{"formula": "porous carbon-doped oxide (SiCOH) with a methyl-to-silicon ratio of 2:3 (Si27C18O45H54 supercell)", "case": "reaction Si-O + H2S → Si-SH + H-O of one molecule with one Si-O bond, for one representative 1.61 Å Si–O bond, attacked Si coordinated by 4 O, leaving O by 2 Si, Si–O–Si angle 149°", "xc": "r2SCAN+rVV10", "remark": "this method missed its lab check on reaction energies; the glass is a bond-switching model", "reaction energy ΔE referenced to the isolated molecule and the bare glass, negative if favorable [eV]": 1.01}
{"formula": "bare Co(0001) facet", "case": "reaction F* + SiMe3* → SiMe3F (ligand's removal by a reducing agent's fragment; following SiMe3F → SiMe3* + F*; the grafted Si is bonded to three Co of the surface), periodic surface cell, 0.84 nm²", "xc": "RPBE//r2SCAN+rVV10", "remark": "not checked against measurements; its electronic state is in doubt", "ΔE(ads. products), pre-desorption reaction energy [eV]": -0.92, "energy needed to release the adsorbed product into the gas phase [eV]": -0.35}
{"formula": "hydroxylated α-cristobalite SiO2(101) (single silanols, 4.9 OH/nm²)", "case": "reaction Sn-O-H* + SiMe3(NMe2) → Sn-O-SiMe3* + HNMe2 (next cycle's ligand exchange; following O-H* + SnCl4 → O-SnCl3* + HCl and then O-SnCl3* + H2O → O-SnCl2(OH)* + HCl and then O-SnCl2(OH)* + H2O → O-SnCl(OH)2* + HCl and then O-SnCl(OH)2* + H2O → O-Sn(OH)3* + HCl; the grafted Sn is bonded to one O and one OH of the surface), slab area 1.63 nm² per cell", "xc": "r2SCAN+rVV10", "remark": "not checked against measurements; the reference surface relaxed to a lower form; the starting fragment isn't quite the equation's", "ΔE from infinitely separated reactants to infinitely separated products [eV]": -0.85, "energy of reaction with all products still adsorbed, relative to the isolated reactants [eV]": -1.18, "energy change on desorption of the product molecule (adsorbed → gas) [eV]": 0.33}
{"formula": "the reaction Al(iPr-amd)Cl* → AlCl* + iPr-amd* on Al-terminated Ni2Al3(10-11)", "case": "iPr-amd: N,N'-diisopropylacetamidinate", "xc": "optB88-vdW//rev-vdW-DF2", "remark": "this method puts whole depositions too far uphill", "reaction energy with each species adsorbed separately [eV]": -0.03}
{"formula": "reaction Sc(N(CH3)2)3* → Sc(N(CH3)2)2* + N(CH3)2* on Sc/Si-terminated ScSi(010) (axes c < a < b)", "xc": "r2SCAN+rVV10//rev-vdW-DF2", "remark": "this method puts whole depositions too far uphill", "reaction energy with each species adsorbed separately [eV]": 0.79}
{"formula": "dissociation of adsorbed H2O2 into 2 adsorbed OH on Pt(111)", "xc": "optB88-vdW//rev-vdW-DF2", "remark": "not checked against measurements", "reaction energy with each species adsorbed separately [eV]": -1.61}
{"formula": "reaction HCl* → Cl* + H* on Ni-terminated δ-Ni2Si(100) (axes b < a < c) precovered with 3.8 SiCl per nm²", "case": "cell cross-section 1.05 nm^2", "xc": "r2SCAN+rVV10//rev-vdW-DF2", "remark": "not checked against measurements", "reaction energy with each species adsorbed separately [eV]": -0.83}
{"formula": "the reaction Ru(chd)(CO)2* → Ru(chd)(CO)* + CO* on Al/Ru-terminated RuAl(110)", "case": "chd: 1,3-cyclohexadiene", "xc": "optB88-vdW//rev-vdW-DF2", "remark": "this method puts whole depositions too far uphill", "reaction energy with each species adsorbed separately [eV]": -0.18}